Formula & Symmetry & System & Theory & Average nearest-neighbor distance ⟨d$_{NN}$⟩ [Å] & Minimum distance from Ag to its nearest neighbors [Å] & First-shell Ag bond distance (max.) [Å] \\
\hline
Cs3Ag2I & P4/mmm & +3% uniaxial strain along [100], other dimensions held & HSE & 4.010 & 3.997 & 4.741 \\